Calculated properties

| Crystal | Space group | Functional | Result | measured |
|---|---|---|---|---|
| SnMo3S8 | Imm2 | DFT (LDA) | mean atomic volume 18.1 Å³ per atom | - |
| CoPt | Pm-3m | DFT-PBE | density of states within about 0.2 eV of the Fermi energy 1.620 states/eV per atom; spin polarisation in the vicinity of the Fermi level -87.07 %; maximum site-projected spin moment 1.994 μB | CoPt (CuAuI type, P4/mmm): ordered moment = 1.6 μB (for Co, ordered) |